First-principles data

Ta₂NbN₃ [P6̄], neutral antisite Nb on the Ta sublattice (Nb_Ta) (6-fold site), 36-site supercell | BLYP | density of states within about 0.4 eV of the Fermi level 0.126 states/eV per atom
In₂Al₂PAs₃ (010) surface [Cm], 4.1 Å thin film | PBEsol | ionization energy 5.45 eV